{"compound": "Ru", "space_group": "P63/mmc", "system": "triangular Ru islands of 6 atoms on the (0001) surface, unreconstructed, monolayer-high, unfaulted stacking, 6×6 supercell, one with A-type edges (square microfacets) and the other with B-type edges (triangular microfacets)", "method": "RPBE on rescaled PBEsol geometries", "remark": "not checked against measurements; includes the corners and the periodic images", "energy of the A-step island minus the B-step island's [meV]": 767, "energy of the A-step island minus the B-step island's (per atomic spacing of perimeter) [meV]": 73.8}